Crystal  Symmetry  Functional  Result
YRh<sub>2</sub>Zn  Fm-3m  r2SCAN meta-GGA  Drude plasma frequency 5.17 eV; root-mean-square Fermi velocity 5.70 ×10⁵ m/s; electrical resistivity times electron MFP 11.0 ×10⁻¹⁶ Ω m²
LiPaVS<sub>4</sub>  Imma  HSE06 hybrid DFT  calculated bandgap energy 1.82 eV
SiBCNH<sub>3</sub>Cl<sub>5</sub>  P2<sub>1</sub>/m  r2SCAN+rVV10  Si-site V<sub>zz</sub> -3.36 ×10²¹ V/m²; asymmetry parameter η of the Si EFG tensor 0.44; B-site V<sub>zz</sub> 2.09 ×10²¹ V/m²; asymmetry parameter η of the B EFG tensor 0.87; absolute value of the nuclear quadrupole coupling constant of boron 2.05 MHz; highest NQR transition frequency for B 1.15 MHz
AgPb<sub>4</sub>O<sub>4</sub>Cl  P4/n  r2SCAN+rVV10 shifted to the HSE06 gap  long-wavelength refractive index 2.30; ε<sub>∞</sub> 5.28; refractive index n (λ = 589 nm) 2.43; long-wavelength refractive-index anisotropy 0.029; Δn at 589 nm 0.032; Abbe value 13